[rev-vdW-DF2] the reaction HCOOH* → HCOO* + H* on Ir(211) precovered with 1.6 hfac per nm², 1.82 nm² cell, hfac: hexafluoroacetylacetonate (remark: not checked against measurements): ΔE of reaction with adsorbates at infinite separation = -0.85 eV
[r²SCAN+rVV10//rev-vdW-DF2] surface reaction CH₃CH₂I(ad) → CH₃CHI(ad) + H(ad) on ethylbenzene-modified Mo(110) (1.7 molecules nm⁻²), 1.75 nm² cell, PhEt: ethylbenzene (remark: not checked against measurements; an adsorbed state may be short-lived; the search may have missed a lower arrangement of the layer): ΔE of reaction with adsorbates at infinite separation = 1.78 eV
[r²SCAN on r²SCAN+rVV10 geometries] GeS₂ in the amorphous state, reaction Ge-S + H2S → Ge-SH + H-S of one molecule with one Ge-S bond, at one Ge–S–Ge linkage of 89°, 2.42 Å breaking bond selected for a low-energy final state, target Ge bonded to 2 S, leaving S to 2 Ge (remark: the same calculation in r2SCAN+rVV10 missed its lab check on reaction energies; a learned potential made the glass; other bonds change too; the search may have missed a lower form): ΔEr with respect to the isolated gas molecule and the empty glass host (exothermic if < 0) = 0.13 eV
[optB88-vdW//rev-vdW-DF2] the reaction CH3CH2I* → CH3CHI* + H* on Ru(0001) precovered with 2.9 PF3 per nm², 1.02 nm² cell (remark: not checked against measurements; an adsorbed state may be short-lived): ΔE of reaction with adsorbates at infinite separation = 1.62 eV
[r²SCAN+rVV10//rev-vdW-DF2] hfac ligand loss from adsorbed Al(hfac)(CH₃)₂, giving Al(CH₃)₂* + hfac* on Rh(100), hfac: hexafluoroacetylacetonate (remark: this method puts whole depositions too far uphill): ΔE of reaction with adsorbates at infinite separation = 0.74 eV
[RPBE//r²SCAN+rVV10] bare CoO(100), ligand transfer O* + SO2Cl2 → O-SO2Cl* + Cl*, which hands Cl to a top Co atom (originally bonded to 5 O), 1.42 nm² cell (remark: not checked against measurements; includes a rearrangement of the surface): energy of reaction, separated reactants to product = -1.09 eV
[RPBE//rev-vdW-DF2] the reaction Cu(acac)2* → Cu(CH3C(O)CHC(CH2)O)(acac)* + H* on Al/Cu-terminated η2-CuAl(001) (axes b < c < a), acac: acetylacetonate (remark: this method puts whole depositions too far uphill): ΔE of reaction with adsorbates at infinite separation = -0.37 eV
[r²SCAN+rVV10] hydrogen-passivated Si(100)-2×1 surface with one hydrogen atom on each dimer atom, etch step (*Si)2(*SiH)SnH + H(g) → (*Si)2SnH2 + *SiH• (H• breaking the Sn-Si dimer bond, from the Sn side; Sn in place of the reacting Si atom), cell area 1.18 nm² (remark: not checked against measurements): relative energy of the product (separated reactants = 0) = -0.98 eV
[rev-vdW-DF2 on r²SCAN+rVV10 geometries] amorphous InGaZnO4, reaction Ga-O + HBr → Ga-Br + H-O of one molecule with one Ga-O bond, at one 1.84 Å bond picked as typical, with the attacked Ga bonded to 4 O, and the leaving O to 2 Ga and 1 Zn at angles of 118° and 122° to the bond (remark: the same calculation in r2SCAN+rVV10 missed its lab check on reaction energies; a learned potential made the glass; other bonds change too; the search is unsure in glasses with a metal; the molecule falls apart with no barrier; the attacked bond doesn't fully break; includes a lasting rearrangement of the glass): ΔEr with respect to the isolated gas molecule and the empty glass host (exothermic if < 0) = 2.21 eV
[rev-vdW-DF2] SiI* → I* + Si* on the Si-terminated HfSi(210) surface (b < c < a setting) (remark: not checked against measurements): ΔE of reaction with adsorbates at infinite separation = -0.34 eV
[r²SCAN+rVV10//rev-vdW-DF2] CH₂N(CH)CH₂CH₂N* → CHN(CH)CH₂CH₂N* + H* on Co/Si-terminated CoSi₂(110) (remark: not checked against measurements): ΔE of reaction with adsorbates at infinite separation = 0.00 eV
[rev-vdW-DF2 on r²SCAN+rVV10 geometries] Hf₂Si₂O₅N₂ in the amorphous state, reaction Hf-N + H2 → Hf-H + H-N of one molecule with one Hf-N bond, averaged over 3 representative bonds (remark: the same calculation in r2SCAN+rVV10 missed its lab check on reaction energies; a learned potential made the glass; the search is unsure in glasses with a metal; at some sites the attacked bond doesn't fully break; the product is barely a minimum; at some sites the search may have missed a lower form; at some sites it includes a lasting rearrangement of the glass): ΔEr with respect to the isolated gas molecule and the empty glass host (exothermic if < 0) = 1.78 eV
[RPBE//r²SCAN+rVV10] otherwise hydrogen-passivated Ge(001)(2×1) with one gallium atom incorporated as the first atom's intradimer neighbour, reaction Cl* + H* → HCl(g) (recombinative desorption) at neighbouring atoms of two dimers in one row (Ge-Cl and Ge-H), no Ga–H bond, A = 2.56 nm² (remark: not checked against measurements): ΔE_rxn (separated products) = 1.48 eV
[rev-vdW-DF2 on r²SCAN+rVV10 geometries] FSG (SiOF) with 7 at.% F (modeled as Si₃₆F₈O₆₈), reaction Si-O + H2S → Si-SH + H-O of one molecule with one Si-O bond, at one 1.59 Å bond picked as typical, with the attacked Si bonded to 1 F and 3 O, and the leaving O to 2 Si at an angle of 153° to the bond (remark: the same calculation in r2SCAN+rVV10 missed its lab check on reaction energies; the glass is a bond-switching model; the attacked bond doesn't fully break): ΔEr with respect to the isolated gas molecule and the empty glass host (exothermic if < 0) = 1.17 eV
[PBE0-D3(BJ) on r²SCAN+rVV10 geometries] CaMgSi₂O₆ in the amorphous state, reaction Ca-O + HF → Ca-F + H-O of one molecule with one Ca-O bond, at one 2.29 Å bond picked for a low transition state, with the attacked Ca bonded to 7 O, and the leaving O to 1 Si, 1 Mg and 1 Ca at angles of 93° and 143° to the bond (remark: the same calculation in r2SCAN+rVV10 missed its lab check on reaction energies; a learned potential made the glass; other bonds change too; the search is unsure in glasses with a metal; the molecule falls apart with no barrier; includes a lasting rearrangement of the glass): ΔEr with respect to the isolated gas molecule and the empty glass host (exothermic if < 0) = -1.54 eV
[r²SCAN+rVV10] otherwise H-passivated Ge(110) surface, reaction I* + H* → HI(g) (recombinative desorption) at two bonded surface atoms (Ge-I and Sn-H), 1.36 nm² supercell (remark: not checked against measurements): ΔE_rxn (separated products) = 1.93 eV, pre-desorption reaction energy (to adsorbed products) = 1.53 eV, desorption energy E_des (gaseous product) = 0.40 eV
[r²SCAN+rVV10//rev-vdW-DF2] the reaction Ni(dmap)2* → Ni(dmap)* + dmap* on Ni/Si-terminated NiSi(111), dmap: 1-dimethylamino-2-propoxide (remark: this method puts whole depositions too far uphill): ΔE of reaction with adsorbates at infinite separation = -1.25 eV
[r²SCAN+rVV10] bare Ge(100) with asymmetric dimers in a p(2×2) arrangement, reaction TiCl3* → TiCl2* + Cl* (further dissociation; following TiCl4 → TiCl3* + Cl*; the grafted Ti is bonded to two Ge of the surface), 1.28 nm² supercell (remark: not checked against measurements; a state may be no true minimum): ΔrE = 0.84 eV
[RPBE//rev-vdW-DF2] HfH(NH₂)Cl* → HfH(NH₂)* + Cl* on Hf/N-terminated HfN(100) (remark: this method puts whole depositions too far uphill): ΔE of reaction with adsorbates at infinite separation = 0.24 eV
[rev-vdW-DF2//r²SCAN+rVV10] a-Si₂N₂O slab carrying 1.7 NH₂, 3.4 OH and 3.4 NH per nm² of surface, etch step (*O)SiF3 + HF(g) → *OH + SiF4(g) (HF breaking the last Si-O back bond, with a neighbouring group of the surface as the proton's relay; once the site has reacted with 2 HF; the site also has a dative bond to *NH2), reacting Si with initial Si–F 1.64, 1.64, 1.67 Å, Si–N 1.74 Å and Si–O 1.77 Å, 1.77 Å bond cleaved, 1.18 nm² supercell (remark: not checked against measurements; its edge-sharing tetrahedra may be unusually reactive; one patch of a glass that a learned potential made; one site of one small amorphous model; other bonds change too; the reference surface relaxed to a lower form; the surface is metastable, as it has a lower form): E_rxn (non-interacting products minus non-interacting reactants) = -0.26 eV, energy change on forming the adsorbed products from the separated reactants = -0.47 eV
[rev-vdW-DF2] H elimination from cyclo[CH₂CH₂CHCHCH]* to give CpH* and H* over Si-terminated Mo₅Si₃(110) (remark: not checked against measurements): ΔE of reaction with adsorbates at infinite separation = -0.35 eV
[r²SCAN+rVV10//rev-vdW-DF2] the reaction Ni(C2H4)Cl* → NiCl* + C2H4* on Al-terminated NiAl(100) (remark: this method puts whole depositions too far uphill): ΔE of reaction with adsorbates at infinite separation = -0.13 eV
[optB88-vdW//rev-vdW-DF2] reaction ZrCpCl* → Zr(Cp)* + Cl* on Si-terminated ZrSi2(021) (axes c < a < b) (remark: this method puts whole depositions too far uphill): ΔE of reaction with adsorbates at infinite separation = -0.13 eV
[HSE06-D3(BJ)//r²SCAN+rVV10] H/AlN(0001), with the reaction site excluded from the H coverage, reaction Ga(C2H5)3(g) + NH2* → NH(Ga(C2H5)2)* + C2H6(g) (exchange with a surface group; the two bonds swap partners) at a surface Al atom, three out of four top-layer atoms carry H, as does an Al next to the site, 1.00 nm² simulation cell (remark: not checked against measurements; the surface rearranged as it relaxed): reaction energy with both reactants and products at infinite separation = -1.43 eV, pre-desorption reaction energy, from separated reactants to adsorbed products = -2.21 eV, desorption energy E_des (gaseous product) = 0.78 eV
[RPBE//rev-vdW-DF2] CH₂CHCHC* → CHCHCHC* + H* on θ-CuAl₂(101) (Al/Cu-terminated) (remark: not checked against measurements; the surface itself rearranges): ΔE of reaction with adsorbates at infinite separation = 0.37 eV
[optB88-vdW//rev-vdW-DF2] CO* → C* + O* over Si-terminated NbSi₂(101̄2) bearing 13.7 Si adatoms/nm², supercell area of 1.53 nm² (remark: not checked against measurements; the surface itself rearranges; the layer has a lower arrangement that the search missed): ΔE of reaction with adsorbates at infinite separation = -1.32 eV
[rev-vdW-DF2//r²SCAN+rVV10] Si₀.₅Ge₀.₅(100)-2×1 capped with one Cl per dimer atom, etch step (*Ge)GeCl3 + *Ge-Cl → *Ge + *Ge + GeCl4(g) (GeCl4 leaving, with a neighbour's Cl; once the site has reacted with 2 Cl2), starting bonds around one Ge of the site, in Å: r(Ge–Cl) = 2.17, 2.17 and 2.18, r(Ge–Ge) = 2.57, lateral cell area 1.22 nm² (remark: r2SCAN+rVV10 missed its lab check on desorption; includes the strain of a crowded layer; one random arrangement of the alloy): ΔE_rxn (to separated products) = -0.39 eV, desorption energy of the product molecule = 0.25 eV
[PBE0-D3(BJ) on r²SCAN+rVV10 geometries] ZnSnO₃ in the amorphous state, reaction Sn-O + H2 → Sn-H + H-O of one molecule with one Sn-O bond, single reaction site chosen for low E_product, 1.96 Å bond, first shell of attacked Sn: 5 O, of leaving O: 1 Sn and 2 Zn, θ at O = 110° and 112° relative to the bond (remark: the same calculation in r2SCAN+rVV10 missed its lab check on reaction energies; a learned potential made the glass; other bonds change too; the search is unsure in glasses with a metal; reducing the cations instead may be far more favourable; the attacked bond doesn't fully break): ΔEr with respect to the isolated gas molecule and the empty glass host (exothermic if < 0) = 0.03 eV
[rev-vdW-DF2//r²SCAN+rVV10] otherwise unpassivated GaN(101̄0) surface, reaction H2O(g) + H* → OH* + H2(g) (exchange with a surface group; the molecule's H atom bonds to the surface group's H atom, and the rest of the molecule stays on the surface) at a surface Ga atom, 1.32 nm² supercell (remark: not checked against measurements): reaction energy with both reactants and products at infinite separation = -0.52 eV
[rev-vdW-DF2] the reaction N2H4* + I* → NH2NH* + HI* on N-terminated ε-TaN(10-11) (remark: not checked against measurements): ΔE of reaction with adsorbates at infinite separation = 1.04 eV
[optB88-vdW//rev-vdW-DF2] the reaction Ti(CH3)2Cp2* → Ti(CH3)2(Cp)* + (Cp)* on N/Ti-terminated TiN(100) (remark: this method puts whole depositions too far uphill): ΔE of reaction with adsorbates at infinite separation = -1.16 eV
[optB88-vdW//rev-vdW-DF2] the reaction CH3NH2* → CH2NH2* + H* on Al-terminated D023-ZrAl3(110) (remark: not checked against measurements): ΔE of reaction with adsorbates at infinite separation = -0.13 eV